DFT results

compound; symmetry; system; theory; remark; result
CrB-type YGe; Cmcm; -; optB88-vdW; -; density of states within about 0.4 eV of the Fermi energy 0.525 states/eV per atom
CoSi; Pnma; -; LDA (VWN); -; density of states within about 0.4 eV of the Fermi energy 0.544 states/eV per atom
AgLaPt2Al2; P-3m1; -; r2SCAN; -; "a 4.356 Å; c lattice constant 7.060 Å; density ρ 9.889 g/cm3; average distance from each atom to its closest neighbor 2.693 Å; mean Pt–neighbor distance (10 nearest neighbors) 2.875 Å"
Mn-Co-Ni compound MnCoNi2; P4/mmm; -; PBEsol; -; "density of states within about 0.4 eV of the Fermi energy 1.380 states/eV per atom; spin polarization ratio near the Fermi energy 19.04 %; maximum local spin moment 2.618 μ_B; magnetocrystalline anisotropy energy (MAE, easy axis positive) 0.024 meV/atom; Ku 0.359 MJ/m³; orbital moment of the most magnetic element 0.028 μ_B"
Yb2PdPtSb2 (ytterbium palladium platinum antimonide); Pmn21; superlattice, 2/2 stacking; optB88-vdW; doubtful: it includes the strain energy of another functional's geometry; heat of formation -0.96 eV/atom
FeCoNi2; P4/mmm; -; TPSS; -; magnetic moment per atom 1.39 μB/atom
Cs2MnCdBr6; P-3m1; 1 + 1 superlattice; SOGGA; -; heat of formation -1.35 eV/atom
Zn4TeSSe2; I-4; superlattice, 1/1 stacking; PBEsol; -; heat of formation -0.62 eV/atom
FrKAgAuTe2; P3m1; superlattice, 1/1 stacking; PBEsol; -; calculated band gap Eg 0.00 eV
Ti-Sn-Pb compound Ti6SnPb; F4132; superlattice, 2/2 stacking; HSE06; -; heat of formation -0.20 eV/atom
FeNiGe2 (iron nickel germanide); P6/mmm; superlattice, 1/1 stacking; PET-OMat-S (machine-learned potential); -; "elastic stiffness coefficient c44 60.25 GPa; Poisson's ratio (Hill) 0.281; longitudinal sound speed in the polycrystalline material 5.399 km/s; transverse acoustic velocity vT in polycrystalline form 2.982 km/s; θD^el 407.0 K"
Pt-Rh-Cu-Al compound Pt2Rh2CuAl3; Pmmm; superlattice, 1/1 stacking; r2SCAN; -; heat of formation -0.92 eV/atom